First-principles data

Ba3ZrO5 (Immm) / DFT-r2SCAN / density: 5.94 g/cm³ / cohesive energy: 6.07 eV/atom
RbIn4 (I4/mmm) / DFT-r2SCAN / density: 5.84 g/cm³ / energy above competing phases: -30 meV/atom / cohesive energy: 2.31 eV/atom / states at Fermi level: 0.28 per eV per atom
LuOCl (R-3m) / optB86b-vdW / density: 6.85 g/cm³ / energy above competing phases: -107 meV/atom
NbMoSe (P4/nmm) / r2SCAN+D4 / density: 8.02 g/cm³ / energy above competing phases: 162 meV/atom / states at Fermi level: 0.64 per eV per atom
HfZr2 (P6/mmm) / DFT-PBEsol / density: 9.15 g/cm³ / states at Fermi level: 0.72 per eV per atom
potassium hexafluoroarsenate (F-43m) / r2SCAN+rVV10 / density: 2.95 g/cm³ / energy above competing phases: 46 meV/atom / cohesive energy: 3.81 eV/atom
Ba2Pd2Pb (Immm) / DFT-r2SCAN / density: 8.01 g/cm³ / energy above competing phases: 67 meV/atom / cohesive energy: 3.66 eV/atom / states at Fermi level: 0.54 per eV per atom
Sc3RhC4 (Immm) / DFT-r2SCAN / density: 5.12 g/cm³ / energy above competing phases: -23 meV/atom / cohesive energy: 6.61 eV/atom / states at Fermi level: 0.31 per eV per atom